Computed values

| Crystal | Symmetry | System | Method | Work function Φ [eV] |
|---|---|---|---|---|
| TiTa6W5(0 0 1) surface | Immm, no. 71 | 6.8 Å thick film | HISS | 5.1 |